First-principles data

PBEsol predicts that Zr₂HfN₄ (Cm) has a bulk modulus K of 199 GPa.
PBEsol gives CdZn5S3Te3 (P3m1) a bulk modulus K of 56 GPa.
PET-OMat-S+D3(BJ) (machine-learned potential) gives TiVSn2O8 (Immm) a bulk modulus K of 202 GPa.
PBEsol gives PtAgCu2 (I4/mmm) a bulk modulus K of 181 GPa.
PET-MAD-S 1.6 (machine-learned potential) gives Nb3VW2 (P3m1) a bulk modulus K of 160 GPa.
PBEsol gives Nb₃Zr₅ (P4/mmm) a bulk modulus K of 114 GPa.
PBEsol gives ordered Ba₀.₅Ca₀.₅LiP (P-3m1) a bulk modulus K of 48 GPa.
PBEsol gives ordered Mg₃Al₀.₅Ga₀.₅ (P4/mmm) a bulk modulus K of 46 GPa.
PBEsol predicts that Sc3ZnO (P63/m) has a bulk modulus K of 93 GPa.
HSE06 predicts that HfNiSi2 (P4/nmm) has a bulk modulus K of 146 GPa.
SevenNet-0 (machine-learned potential) predicts that MoMn₃ (Immm) (remark: doubtful: it relaxed to a cell whose proportions differ from the given one's by over 8%) has a bulk modulus K of 241 GPa.
MACE-MPA-0+D3(BJ) (machine-learned potential) predicts that Zn2Ge2PAs3 (C2) has a bulk modulus K of 76 GPa.
rVV10 gives Ga2Te2BrI (Cm) a bulk modulus K of 18 GPa.
MACE-MPA-0 (machine-learned potential) gives Hg4SeTe3 (P3m1) a bulk modulus K of 36 GPa.
PBEsol predicts that Zn₃Sc₂Ge (R-3m) has a bulk modulus K of 95 GPa.
PBEsol gives Ni₄CaSiP₂ (P4/mmm) a bulk modulus K of 150 GPa.
MACE-MPA-0 (machine-learned potential) predicts that FeAlSc₆O₂ (Fm-3m) has a bulk modulus K of 81 GPa.
r2SCAN predicts that VCu₃S₂Te₂ (Cmm2) has a bulk modulus K of 41 GPa.
MACE-MPA-0 (machine-learned potential) gives ZrCuGa2 (P4/nmm) a bulk modulus K of 106 GPa.
PET-OMat-S (machine-learned potential) gives MgCdC2N4 (R-3m) (1 + 1 superlattice) a bulk modulus K of 93 GPa.
PET-MAD-S 1.6 (machine-learned potential) gives BAl3P3Sb (Pmm2) a bulk modulus K of 83 GPa.
PBEsol predicts that HgNa₂Rb₂As₂ (R-3m) has a bulk modulus K of 16 GPa.
PBEsol predicts that ordered W₀.₅Mo₁.₅Ta (Cmm2) has a bulk modulus K of 261 GPa.
PET-OMat-S (machine-learned potential) predicts that SrPbSeO6 (P312) has a bulk modulus K of 83 GPa.
PET-MAD-S 1.6 (machine-learned potential) gives ordered MgSe₀.₅S₁.₅ (Pm) a bulk modulus K of 59 GPa.
LDA predicts that BiNa₂K (Fm-3m) (on the lattice of KNa2Sb) has a bulk modulus K of 27 GPa.
SevenNet-0 (machine-learned potential) gives InAgS₂O₈ (C2/m) a bulk modulus K of 30 GPa.
r2SCAN predicts that half-Heusler PtScSb has a bulk modulus K of 124 GPa.
PBEsol predicts that K₃SbS₃ (potassium thioantimonite) (R3m) has a bulk modulus K of 15 GPa.
PBEsol gives InHgZnY₃ (I4/mmm) a bulk modulus K of 69 GPa.
PBEsol predicts that Ca3ZnAg2 (P4/mmm) has a bulk modulus K of 40 GPa.
PET-OMAD-S (machine-learned potential) predicts that Cu₃Ru₅ (P-6m2) has a bulk modulus K of 232 GPa.